Computed values

compound; symmetry; case; theory; volume [Å³ per atom]
tetragonal Ni₄Co₃; I4/mmm; uniaxial [001] strain of +2.4%; PET-OMat-S (machine-learned potential); 11
monoclinic InCu₂BaSe₃S; Cm; uniaxial [010] strain of -3%; PET-MAD-S 1.6 (machine-learned potential); 25